| Crystal | Space group | Case | Functional | Remark | Result | measured |
|---|---|---|---|---|---|---|
| TiAl2 | I41/amd | Sb substituting for Ti, 1 in 8 | r2SCAN+SOC | - | density of states within about 0.4 eV of the Fermi energy 0.486 states/eV per atom | - |
| TaMo3 | P-1 | Nb substituting for Mo (site 3 of 4), 1 in 24 | r2SCAN | - | density of states within about 0.4 eV of the Fermi energy 0.473 states/eV per atom | - |
| ZrRh | Cmcm | - | PBEsol | - | calculated VBM–CBM gap 0.00 eV | ZrRh (phase not stated): band gap 0 eV (a metal, no gap) |
| monoclinic Sb₂SeTe₂ | P2/m, no. 10 | two-dimensional (2D) nanosheet, layer count 1 | HSE12 | - | valence band maximum below the vacuum level 5.46 eV | - |
| orthorhombic RuY₃O₇ | C222₁, no. 20 | Co_Ru defect, site fraction 1/4 | PBEsol | not the ground state; doubtful: the cells may be in different spin or electronic states, so their differences needn't come from the stated change | substitution energy 1.06 eV | - |
| In2Si2O7 | C2/m | Zn substituting for In, 1 in 6 | HSE06 | - | calculated largest energy gap near the Fermi level 3.526 eV; calculated E_gap (HOMO-LUMO) 1.153 eV; net spin magnetic moment per cell 1 Bohr magnetons; maximum local spin moment 0.296 Bohr magnetons | - |
| K6AsBi | P-6m2 | (11-20) surface, 11.9 Å film | r2SCAN | - | average nearest-neighbour interatomic distance 3.390 Å; z_max − z_min of the slab's atomic positions 10.22 Å; min. internuclear distance 3.230 Å | - |
| orthorhombic Ni₆Ti₅Mg | Immm, no. 71 | - | MACE-MPA-0 (machine-learned potential) | - | Hill shear modulus 32.70 GPa; Young's modulus (Voigt–Reuss–Hill average) 90.47 GPa; isotropic Poisson ratio (VRH) 0.383; longitudinal wave speed c_L in a polycrystal 5.302 km s⁻¹; isotropic aggregate V_S 2.306 km s⁻¹; Θ_D (elastic) 322.8 K | - |
| orthorhombic Bi₂CaO₄ (0 1 0) surface | Fdd2, no. 43 | d_slab = 8.9 Å | PBEsol | - | valence band maximum below the vacuum level 4.93 eV | - |
| rhombohedral AuMn₂N | R3̄m, no. 166 | - | PBEsol | - | longitudinal wave speed c_L in a polycrystal 5.318 km s⁻¹; isotropic aggregate V_S 2.713 km s⁻¹; Θ_D (elastic) 402.0 K | - |
| Sr3Cu4Al2 | C2/m | (110) surface, 16.0 Å film | r2SCAN | - | average nearest-neighbour interatomic distance 2.689 Å; z_max − z_min of the slab's atomic positions 15.40 Å; min. internuclear distance 2.395 Å | - |
| rhombohedral Al₄RhIr₂Ti | R3̄m, no. 166 | - | BEEF-vdW | not the ground state; doubtful: it includes the strain energy of another functional's geometry | E_form -0.82 eV per atom | - |
| CaAu2GaAl | P4/nmm | neutral Au vacancy (4-fold site), 30-atom cell | HSE06 | - | density of states within about 0.4 eV of the Fermi energy 0.363 states/eV per atom | - |
| YAG (yttrium aluminium garnet) | Ia3̄d, no. 230 | Hf_Y defect, site fraction 1/12 | r2SCAN+rVV10 | - | net spin magnetic moment per cell 1 Bohr magnetons; maximum local spin moment 0.342 Bohr magnetons | - |
| cubic Ni₅Ta | F4̄3m, no. 216 | Fe_Ni defect (16-fold site), site fraction 1/20 | PBEsol | - | substitution energy 0.57 eV | - |
| trigonal Bi₂SrO₆ | P3̄1m, no. 162 | neutral Sr_Bi defect, 27 atoms per supercell | r2SCAN | - | calculated largest energy gap near the Fermi level 1.224 eV; calculated E_gap (HOMO-LUMO) 0.232 eV | undoped Bi2SrO6 (P-31m): optical gap 2.0 eV (diffuse reflectance) |
| monoclinic Nb₂Mg₂O₇ (1 1 0) surface | C2/m, no. 12 | d_slab = 10.4 Å | LDA | - | electron affinity (EA) 4.42 eV | - |
| monoclinic Cr₅CsS₈ | C2/m, no. 12 | neutral Va_Cr defect (site 3 of 3), 28 atoms per supercell | vdW-DF-cx | not the ground state | net spin magnetic moment per cell 24 Bohr magnetons; maximum local spin moment 2.961 Bohr magnetons | - |
| cubic RuW₃ | Pm3̄n, no. 223 | substitutional vanadium impurity at the W site, site fraction 1/24 | MS0 | doubtful: it includes the strain energy of another functional's geometry | substitution energy -0.76 eV | - |
| rhombohedral W₂Ta₆Ca₆N₁₅Cl | R3m, no. 160 | - | LDA | - | density of states within about 0.4 eV of the Fermi energy 0.381 states/eV per atom | - |
| tetragonal La₄Ge₂As | I4̄2d, no. 122 | Al_Ge defect, site fraction 1/8 | LDA | doubtful: it includes the strain energy of another functional's geometry | substitution energy 1.60 eV | - |
| MoReW₂S₆Se₂ | - | two-dimensional (2D) nanosheet | BLYP | doubtful | work function Φ 4.15 eV | - |
| tetragonal Au₂RhSc₃ | P4/mmm, no. 123 | - | PBEsol | - | bulk modulus K 127 GPa | - |
| K2NiF4-type calcium orthosilicate | - | Se_Si defect, site fraction 1/5 | PBEsol | - | substitution energy 8.18 eV | - |
| orthorhombic Pb₂SBr₂ | Cmcm, no. 63 | two-dimensional (2D) nanosheet, 2 monolayers | mBEEF | - | electron affinity (EA) 3.35 eV | - |
| tetragonal CuIr₂Ta | I4/mmm, no. 139 | - | MGGAC | - | density of states within about 0.4 eV of the Fermi energy 0.488 states/eV per atom | - |
| monoclinic Zn₂MgSrSi₂ | C2/m, no. 12 | - | r2SCAN | - | volume per atom 20.2 Å³ per atom | - |
| tetragonal RbCaF₃ (rubidium calcium trifluoride) | P4/mbm, no. 127 | - | HSE06 | - | lattice constant a 6.302 Å; c 4.498 Å; mass per unit volume 3.394 g/cm^3; average nearest-neighbour interatomic distance 2.392 Å; min. internuclear distance 2.247 Å | RbCaF3 (cubic perovskite, Pm-3m): density 3.429 g/cm³ (298 K, X-ray density) |
| monoclinic HfSc₂Ca₃As₆ (0 1 0) surface | C2/m, no. 12 | d_slab = 17.7 Å | PBEsol | - | density of states within about 0.2 eV of the Fermi energy 0.228 states/eV per atom | - |
| orthorhombic WNbTaSi₆ (1 0 0) surface | Fmm2, no. 42 | d_slab = 4.6 Å | r2SCAN | - | work function Φ 4.31 eV | - |
| tetragonal In₃Pd₁₂W | P4/mmm, no. 123 | neutral Va_Pd defect (site 4 of 5), vs. pure elements, 32 atoms/cell | rVV10 | doubtful: it includes the strain energy of another functional's geometry | formation enthalpy 1.40 eV | - |
| monoclinic Ga₄AuAgPt₂ | Pm, no. 6 | - | r2SCAN | - | calculated VBM–CBM gap 0.00 eV | - |